intermetallic Mn₃Sn [#194], under biaxial strain of +0.5% in the (0001) plane | GGA-PBE (remark: doubtful) | DOS near EF (about ±0.2 eV): 0.796 states/eV per atom | spin polarization around the Fermi energy: -9.75 %
CdZnO2 [P3m1] | MACE-MPA-0 (machine-learned potential) | E_form: -1.3 eV atom⁻¹
HfNb₂MoN₄ (hafnium niobium molybdenum nitride) [#8], under uniaxial strain of +1.5% in the [001] direction, other dimensions fixed | GGA-PBE | DOS near EF (about ±0.2 eV): 0.333 states/eV per atom | E(ε) − E(0): 3.795 meV/atom | σ_uniaxial (tensile > 0): 7.704 GPa
Sn2SSe [Pmm2] | revPBE | E_form: -0.4 eV atom⁻¹
LaVSe4 [P-6m2] | optB88-vdW | calculated energy gap: 0.0 eV
CdBiO2Cl [P21/m] | HSE06@PBE | calculated energy gap: 4.0 eV
β-InSe [#194], under biaxial strain of +1.5% in the (0001) plane | PBE+D3(BJ) | out-of-plane strain ε⊥ for the (0001) orientation: -1.040 %
Ti2GeO3 [P-6m2] | GGA-PBE (remark: doubtful: it includes the strain energy of another functional's geometry) | E_form: -2.0 eV atom⁻¹
Pt [Fm-3m] | AM05 | DOS near EF (about ±0.2 eV): 1.767 states/eV per atom | average electron speed at the Fermi level: 4.359 10⁵ m/s
PbHfO₂S [#25], 12 GPa | MACE-MPA-0 (machine-learned potential) | volume per atom: 16 A^3/atom
GeSi₃ [#160], (0001)-plane biaxial strain: +2%, cell clamped out of plane | GFN1-xTB (tight binding) | min. optical phonon freq. at Γ (imag. as negative): 82.12 1/cm
WMoC (tungsten molybdenum carbide) [#119] | revTPSS | calculated energy gap: 0.0 eV
ZrWAg₂S₄ (zirconium tungsten silver sulfide) [#156] | PBE+D3(BJ) | E_form: -0.7 eV atom⁻¹
Pb2Sn4S3Se3 [P2/m] | MACE-MPA-0 (machine-learned potential) | Hill shear modulus: 21.09 GPa | VRH Young's modulus: 55.46 GPa | polycrystalline Poisson's ratio ν (Hill average): 0.315 | polycrystalline longitudinal elastic wave velocity vl: 3.549 km s⁻¹ | vt (polycrystal): 1.845 km s⁻¹ | elastic-constant Debye temperature TD: 204.1 K
Li2CdTa2O7 [I4/mmm] | r²SCAN | E_form: -2.6 eV atom⁻¹
YScAlN₃ (yttrium scandium aluminum nitride) [#156], under biaxial strain of -2.4% in the (101̄0) plane | GGA-PBEsol (remark: doubtful: the gap is so narrow that the bands may be crossed or inverted) | calculated energy gap: 0.1 eV